Computed values

Formula & Symmetry & Case & Theory & Remark & Orbital MR (B ⊥ I, Bλ = 100 T nm, three-axis average) [%] & Orbital MR (B ⊥ I, Bλ = 1000 T nm, three-axis average) [%] & Orbital Δρ∥/ρ0 averaged over three axes at Bℓ = 100 T·nm [%] & Orbital Δρ∥/ρ0 averaged over three axes at Bℓ = 1000 T·nm [%] \\
\hline
monoclinic Ni5 Sb2 & C2/m & r2SCAN structure, axes b < c < a & r²SCAN+SOC + Boltzmann transport with a constant mean free path & not checked against measurements & 3.4 & 71 & 1.9 & 31 \\
Hf4CuP & P4/mcc & r2SCAN structure & r²SCAN+SOC + Boltzmann transport with a constant mean free path & not checked against measurements & 4.7 & 100 & 2.0 & 26 \\
Zr5CuSn3 & P63/mcm & r2SCAN structure & PBEsol + Boltzmann transport with a constant mean free path & not checked against measurements & 3.6 & 64 & 1.9 & 28 \\
hexagonal Al2 Pt3 Sr1 & P6/mmm & r2SCAN structure & r²SCAN+SOC + Boltzmann transport with a constant mean free path & not checked against measurements & 2.3 & 51 & 1.1 & 22 \\